Calculated properties

| Crystal | System | Functional | Remark | Result |
|---|---|---|---|---|
| Si(100)-2×1 fully covered by Cl-Si-Si-Cl dimers | one impact of a neutral 50 eV Ar atom, incident at 75° from the normal, on a line that passes 1.52 Å from Cl 1.9 Å above the top and 0.90 Å from Cl 1.9 Å above the top, slab at 0 K, depths below the host's highest atom, negative above it | r2SCAN molecular dynamics | one trajectory, not a mean | distance from the projectile to its nearest atom (at 0.8 fs) 3.74 Å; distance from the projectile to its nearest atom (at 5 fs) 3.61 Å; distance from the projectile to its nearest atom (at 9.2 fs) 3.59 Å; distance from the projectile to its nearest atom (at 13.4 fs) 3.63 Å; distance from the projectile to its nearest atom (at 17.6 fs) 3.23 Å; distance from the projectile to its nearest atom (at 21.7 fs) 2.92 Å |
| uncovered Pt(111) substrate | one impact of a neutral 6.8 eV Xe atom, incident at 30° from the normal, on a line that passes 1.53 Å from Pt at the top and 1.72 Å from Pt at the top, slab at 0 K, depths below the host's highest atom, negative above it | r2SCAN molecular dynamics | one trajectory, not a mean | distance from the projectile to its nearest atom (at 122.6 fs) 2.43 Å; distance from the projectile to its nearest atom (at 158.6 fs) 2.59 Å; distance from the projectile to its nearest atom (at 218.6 fs) 3.17 Å; distance from the projectile to its nearest atom (at 248.6 fs) 3.56 Å; distance from the projectile to its nearest atom (at 278.6 fs) 4.01 Å; distance from the projectile to its nearest atom (at 338.6 fs) 4.57 Å |
| bare W(110) | one impact of a neutral 50 eV Ar atom, incident along the normal, aimed at a point 0.1 Å from the highest W atom, on a line that passes 0.10 Å from W at the top and 1.48 Å from W 2.1 Å below the top, slab at 0 K, depths below the host's highest atom, negative above it | r2SCAN molecular dynamics | one trajectory, not a mean | distance from the projectile to its nearest atom (at 0.8 fs) 4.27 Å; distance from the projectile to its nearest atom (at 5 fs) 3.62 Å; distance from the projectile to its nearest atom (at 9.2 fs) 2.97 Å; distance from the projectile to its nearest atom (at 13.4 fs) 2.32 Å; distance from the projectile to its nearest atom (at 17.7 fs) 1.68 Å; distance from the projectile to its nearest atom (at 21.8 fs) 1.33 Å |